Simulation summary

t-Hf0.5Zr0.5O2 (001) slab in vacuum (P42/nmc, 6 cation layers), Miller indices referred to a 3.6 × 3.6 × 5.2 Å cell, alternating Hf and Zr planes, 4 H2O adsorbed per 26 Å² cell on each surface; r2SCAN on r2SCAN+rVV10 geometries (remark: not checked against measurements; the film left that phase as it relaxed, and what it became depends on the search); excess energy per surface area (mean of both faces, relative to the crystal and free H2O at 0 K) -1.154 J/m²; energy relative to the bulk monoclinic (P21/c) phase and free H2O at 0 K -194.0 meV per cation
a free-standing (111) film of 3 cation layers cut from polar orthorhombic (Pca21) HfO2, polar axis c, with 4 × (O replaced by 2 F) on each face per 45 Å² cell, faces named by its polarization as cut; r2SCAN+rVV10 (remark: not checked against measurements; the film left that phase as it relaxed, and what it became depends on the search); excess energy per surface area (mean of both faces, relative to the crystal and free HF and H2O at 0 K) -0.931 J/m²; energy relative to the bulk monoclinic (P21/c) phase and free HF and H2O at 0 K -390.5 meV per cation; energy change from the bare film (per O replaced by 2 F, taking up HF and giving off H2O, negative if favorable) -1.830 eV; vacuum level at the polarization's positive face minus that at its negative face 0.42 eV
free-standing (011) slab of nonpolar orthorhombic (Pbcn) ZrO2 with 7 cation layers, Miller indices referred to a 5.0 × 5.6 × 5.2 Å cell, clean surface; PBEsol on r2SCAN+rVV10 geometries (remark: not checked against measurements; the Pbcn crystal isn't quite a minimum; the film left that phase as it relaxed, and what it became depends on the search); excess energy per surface area (mean of both faces, relative to the crystal) 1.436 J/m²; energy relative to the bulk monoclinic (P21/c) phase 651.7 meV per cation; magnitude of the difference between its faces' vacuum levels 0.00 eV